- O4 Si1 Ti1 (space group Cmmm): LAK direction-averaged hole mass mh (harmonic mean) 1.741 m0
- Ge1 N4 Si2 (space group Pm): GFN1-xTB (tight binding) direction-averaged hole mass mh (harmonic mean) 1.974 m0
- Al2 As2 In3 P3 (space group Cm), biaxially strained by -0.75% in the (001) plane: DFT (PBEsol) (remark: doubtful) direction-averaged hole mass mh (harmonic mean) 0.183 m0
- Si5GeN8 (space group Pm), +1.5% uniaxial strain along [100]: GFN1-xTB (tight binding) direction-averaged hole mass mh (harmonic mean) 1.689 m0